Simulation summary

formula	symmetry	theory	result
RbBr<sub>2</sub>F	P6<sub>3</sub>/mmc	r²SCAN	E<sub>f</sub> -1.44 eV/atom
Si: the Si(001) surface with 2 Cl and 2 Ge added, structure a6615d	-	PBEsol	energy relative to the starting structure -1.27 eV